First-principles data

Compound; Space group; Method; Result
I2Mn2Te; #164; r2SCAN+rVV10; "maximum local magnetic moment 4.46 μB; saturation magnetization 0.00 T; energy by which FM order is favored over the best competing order -45.4 meV per magnetic atom"
Cu2P2Sr; #139; DFT (r2SCAN); "density 5.53 g/cm3; crystal binding energy relative to isolated atoms 3.92 eV/atom; N(E_F) 0.209 per eV per atom"
AlN: AlN with 2 B and 1 Si added, and 2 Al removed, in charge state +2, structure 750cb8; -; our DFT code (PBEsol); energy referenced to the starting point 0.71 eV
CuPt2Zn (110) surface; #123; DFT (r2SCAN); vacuum work function 4.7 eV
CoGeLa2; #59; DFT (r2SCAN); "maximum local magnetic moment 1.68 μB; saturation magnetization 0.00 T; magnitude of the spin polarisation P at the Fermi energy 0.0 %; energy by which FM order is favored over the best competing order -21 meV per magnetic atom"
BaHgO2; R-3m; hybrid DFT (HSE06); theoretical direct band gap 4.02 eV
HfO8P2Sn; #15; DFT (r2SCAN); "average surface energy γ_avg of the Wulff particle 0.53 J/m²; area fraction of the dominant facet family in the Wulff shape 43 %; particle flatness (Wulff model) 2.01; elongation ratio of the Wulff shape 1.06; sphericity (Wulff construction) 0.77; formation energy at a particle size of 5 nm -2.550 eV/atom"
BKN2Na2; #139; hybrid DFT (HSE06); theoretical direct band gap 3.57 eV
Fe2Si2U; #139; DFT (r2SCAN); V/N 16 Å3/atom
(HF)2(HCl)(NH2F)(HOCl); -; PySCF (PBE-D3); "E_b per molecule 37.7 kJ mol⁻¹; relative non-additivity ΔE_nonadd/ΔE_int 40.2 %; Δr_max(H–F) 17.5 pm"
Ta4NbC4H; #87; DFT (r2SCAN); formation energy from the elements -0.6 eV/atom
AlBeC2Sc (201) surface; #10; DFT (r2SCAN); IP 3.5 eV